DFT results

We ran HSE on the O vacancy in Ba₂O₅Y₂ (C2/m, no. 12) (crystallographic site 2a located at 0, 0, 0) (remark: further charges may be stable) and found that its trap level Et − Ev (+/2+) is 2.81 eV, its trap depth Ec − Et (+/2+) is 1.54 eV, its trap level Et − Ev (0/+) is 3.77 eV and its trap depth Ec − Et (0/+) is 0.58 eV. We ran HSE on an interstitial H atom in S₃SiTl₂ (P-1, no. 2) and found that its trap level Et − Ev (-/+) is 1.50 eV and its trap depth Ec − Et (-/+) is 1.14 eV.